We ran HSE06 on r²SCAN geometries on an O atom (bonded to 1 In, 1 Ga and 2 Zn; to 1 In and 3 Zn without the defect; 1.83 Å from the defect) at an O vacancy (charge 0; the missing O was bonded to 1 In, 1 Ga and 1 Zn; nearest metals In at 1.7 Å, Zn at 2.0 Å, Ga at 2.1 Å, Zn at 2.8 Å and Ga at 3.1 Å) in amorphous InGaZnO4 (cooled at 3 K/ps) (remark: such values missed their lab check; a learned potential made the glass; it may ionize in a larger cell) and found that its ¹⁷O QCC (C_Q) is -2.94 MHz.

When an O atom (bonded to 3 In and 1 Zn; 3.44 Å from the defect) at interstitial H (charge +1; as a hydroxyl; nearest metals In at 2.5 Å, In at 2.7 Å, In at 2.8 Å, Zn at 2.8 Å and In at 2.9 Å) in amorphous oxide with a metal composition of In:Ga:Zn = 2:1:2 is calculated with HSE06 on r²SCAN geometries (remark: such values missed their lab check; a learned potential made the glass; includes a lasting rearrangement of the glass), the ¹⁷O QCC (C_Q) is 1.79 MHz.

When an O atom (bonded to 4 In; 3.56 Å from the defect) at an O vacancy (charge +2; the missing O was bonded to 3 In; nearest metals In at 2.4 Å, In at 2.6 Å, In at 2.9 Å, In at 2.9 Å and Zn at 3.2 Å) in amorphous oxide with a metal composition of In:Ga:Zn = 10:1:1 is calculated with HSE06 on r²SCAN geometries (remark: such values missed their lab check; a learned potential made the glass), the ¹⁷O QCC (C_Q) is 1.90 MHz.

We ran LAK on r²SCAN geometries on an O atom (of a hydroxyl; neighbours Ga at 1.89 Å (which has 4 O), In at 2.30 Å (6 O), In at 2.46 Å (5 O); H at 0.980 Å; 0.98 Å from the defect) at interstitial H (charge -1; as a hydroxyl; nearest metals Ga at 2.4 Å, In at 2.6 Å, In at 2.7 Å, Ga at 2.8 Å and Ga at 2.9 Å) in amorphous In-Ga-O with In:Ga = 1:1 (remark: such values missed their lab check; a learned potential made the glass; the structure isn't a minimum in HSE06; metals trap two of the electrons, and in HSE06 such forms are almost never as stable as charge +1; includes a lasting rearrangement of the glass; the sign means little, as η is near 1) and found that its ¹⁷O QCC (C_Q) is -5.31 MHz and its electric field gradient asymmetry parameter is 0.80.

When an O atom (bonded to 3 Zn at 1.89 to 1.93 Å) in amorphous In-Zn-O with In:Zn = 1:3 (defect-free quenched configuration #3) is calculated with r²SCAN (remark: such values missed their lab check; a learned potential made the glass), the ¹⁷O QCC (C_Q) is 3.77 MHz and the electric field gradient asymmetry parameter is 0.24.

When an O atom (bonded to 3 In and 1 Ga; 3.05 Å from the defect) at an O vacancy holding one H (charge +1; as H on metal; the missing O was bonded to 3 In; nearest metals In at 2.0 Å, In at 2.2 Å, In at 2.2 Å, Ga at 3.0 Å and Zn at 3.1 Å) in amorphous oxide with a metal composition of In:Ga:Zn = 4:2:3 is calculated with r²SCAN (remark: such values missed their lab check; a learned potential made the glass), the ¹⁷O QCC (C_Q) is 2.75 MHz and the electric field gradient asymmetry parameter is 0.87.

When an O atom (bonded to 3 In and 1 Zn at 1.95 to 2.24 Å) in amorphous oxide with a metal composition of In:Ga:Zn = 2:2:1 (defect-free quenched configuration #3) is calculated with r²SCAN (remark: such values missed their lab check; a learned potential made the glass), the ¹⁷O QCC (C_Q) is -1.91 MHz and the electric field gradient asymmetry parameter is 0.38.

We ran r²SCAN on an O atom (bonded to 4 In; 2.63 Å from the defect) at interstitial H (charge -1; as a hydroxyl; nearest metals In at 2.4 Å, In at 2.6 Å, In at 2.6 Å, In at 2.9 Å and In at 3.0 Å) in amorphous In-Zn oxide (In:Zn = 5:1) (remark: such values missed their lab check; a learned potential made the glass; it may ionize in a larger cell; metals trap two of the electrons, and in HSE06 such forms are almost never as stable as charge +1; includes a lasting rearrangement of the glass) and found that its ¹⁷O QCC (C_Q) is -2.58 MHz and its electric field gradient asymmetry parameter is 0.45.

When an O atom (bonded to 2 In and 1 Ga at 1.85 to 2.07 Å) in amorphous oxide with a metal composition of In:Ga:Zn = 2:1:1 (defect-free quenched configuration #1) is calculated with r²SCAN (remark: such values missed their lab check; a learned potential made the glass), the ¹⁷O QCC (C_Q) is 4.72 MHz and the electric field gradient asymmetry parameter is 0.45.

We ran LAK on r²SCAN geometries on an O atom (bonded to 2 Ga and 1 Zn; 2.81 Å from the defect) at interstitial H (charge +1; as a hydroxyl; nearest metals Ga at 2.4 Å, In at 2.4 Å, Zn at 2.5 Å, Ga at 2.6 Å and Ga at 2.9 Å) in amorphous In-Ga-Zn oxide (In:Ga:Zn = 2:3:1) (remark: such values missed their lab check; a learned potential made the glass) and found that its ¹⁷O QCC (C_Q) is 4.02 MHz.

We ran r²SCAN on an O atom (bonded to 2 In, 1 Ga and 1 Zn; 3.15 Å from the defect) at interstitial H (charge -1; as a hydroxyl; nearest metals Zn at 2.2 Å, In at 2.5 Å, In at 2.7 Å, Ga at 3.3 Å and Ga at 3.3 Å) in amorphous oxide with a metal composition of In:Ga:Zn = 3:1:2 (remark: such values missed their lab check; a learned potential made the glass; the structure isn't a minimum in HSE06; it may ionize in a larger cell; metals trap two of the electrons, and in HSE06 such forms are almost never as stable as charge +1; includes a lasting rearrangement of the glass) and found that its ¹⁷O QCC (C_Q) is -1.79 MHz and its electric field gradient asymmetry parameter is 0.38.